Computed values

dissociative electron capture by gaseous BOF2 to give BF2 + O⁻ was studied in ωB97M-V//ωB97X-D3(BJ) (remark: not checked against measurements), where its 0 K thermochemical threshold energy equals 4.32 eV.

Within r2SCAN-D4//ωB97X-D3(BJ), F⁻ formation from gaseous SiF3(O2CH) by electron-induced ion-pair dissociation, leaving SiF2(O2CH)⁺ (remark: not checked against measurements) is found to have a 0 K thermochemical threshold energy of 10.72 eV.

Within ωB97M-V//ωB97X-D3(BJ), the gas-phase dissociative ionization e⁻ + iPrNH2 → CH3CHNH2⁺ + CH3 + 2 e⁻ (parent molecule: isopropylamine) is found to have a 0 K thermochemical threshold energy of 9.11 eV.

Within CCSD(T)//ωB97X-D3(BJ), Cl⁻ formation from gaseous Se(SiH3)Cl by electron-induced ion-pair dissociation, leaving Se(SiH3)⁺ (remark: not checked against measurements) is found to have a 0 K thermochemical threshold energy of 8.07 eV.

Within r2SCAN-D4//ωB97X-D3(BJ), the gas-phase dissociative ionization e⁻ + acnac → CH3C(O)CHC(CH3)NCH2 + H⁺ + 2 e⁻ (parent molecule: the neutral radical of the 4-methylamino-3-penten-2-onato ligand) (remark: not checked against measurements) is found to have a 0 K thermochemical threshold energy of 15.69 eV.

Within B2GP-PLYP-D3(BJ)//ωB97X-D3(BJ), the gas-phase ion-pair formation e⁻ + tBu-dad → (CH3)2CNCHCHNC(CH3)3⁺ (rearranged) + CH3⁻ + e⁻ (parent molecule: 1,4-di-tert-butyl-1,4-diazabutadiene) (remark: not checked against measurements) is found to have a 0 K thermochemical threshold energy of 8.18 eV.

Within PBE0-D3(BJ)//ωB97X-D3(BJ), the gas-phase ion-pair formation e⁻ + AlMe2(hfac) → AlMe2⁺ + hfac⁻ + e⁻ (hfac: hexafluoroacetylacetonato) (remark: not checked against measurements) is found to have a 0 K thermochemical threshold energy of 8.05 eV.

Within B2GP-PLYP-D3(BJ)//ωB97X-D3(BJ), the gas-phase DEA pathway from Pt(OH)2 to the fragment anion OH⁻ and its neutral counterpart Pt(OH) (remark: not checked against measurements; a ground state's spin is unsure) is found to have a 0 K thermochemical threshold energy of 1.71 eV.

Within CCSD(T)//ωB97X-D3(BJ), the gas-phase ion-pair formation e⁻ + SeCl(NMe2) → Se(NMe2)⁺ + Cl⁻ + e⁻ (remark: not checked against measurements) is found to have a 0 K thermochemical threshold energy of 6.62 eV.

the gas-phase ion-pair formation e⁻ + SnCl2(NEtMe) → SnCl(NEtMe)⁺ + Cl⁻ + e⁻ was studied in r2SCAN-D4//ωB97X-D3(BJ) (remark: not checked against measurements), where its 0 K thermochemical threshold energy equals 6.50 eV.

the gas-phase dissociative ionization e⁻ + BMe2I → BMeI + CH3⁺ + 2 e⁻ was studied in B2GP-PLYP-D3(BJ)//ωB97X-D3(BJ) (remark: not checked against measurements), where its 0 K thermochemical threshold energy equals 14.13 eV.

the gas-phase dissociative electron attachment e⁻ + IrCl3(NH2) → IrCl3 + NH2⁻ was studied in CCSD(T)//ωB97X-D3(BJ) (remark: not checked against measurements), where its 0 K thermochemical threshold energy equals 1.93 eV.

Within PBE0-D3(BJ)//ωB97X-D3(BJ), the gas-phase reaction e + AlH(OH) → OH⁺ + AlH + 2e (remark: not checked against measurements) is found to have a 0 K thermochemical threshold energy of 16.99 eV.

Within CCSD(T)//ωB97X-D3(BJ), dissociative electron capture by gaseous NiOBr to give NiO + Br⁻ (remark: not checked against measurements) is found to have a 0 K thermochemical threshold energy of -0.50 eV.

the gas-phase electron-impact dissociative ionization Ir(O2CH) + e⁻ → O2CH⁺ (rearranged) + Ir + 2e⁻ was studied in PBE0-D3(BJ)//ωB97X-D3(BJ) (remark: not checked against measurements; a ground state's spin is unsure), where its 0 K thermochemical threshold energy equals 10.64 eV.

the gas-phase dissociative ionization e⁻ + AlMe3(CO) → AlMe2(CO)⁺ + CH3 + 2 e⁻ was studied in B2GP-PLYP-D3(BJ)//ωB97X-D3(BJ) (remark: not checked against measurements), where its 0 K thermochemical threshold energy equals 9.14 eV.